Computed values

Bi2Al4O9 in No. 55 by r²SCAN+SOC => valence spin splitting 0.00 meV, valence spin splitting coefficient α 0.00 eV Å, conduction spin splitting 0.00 meV, conduction spin splitting coefficient α 0.00 eV Å